First-principles data

(010) α-divanadium pentoxide surface [Pmmn], 11.5 Å film by PBE+U → ionisation energy 6.34 eV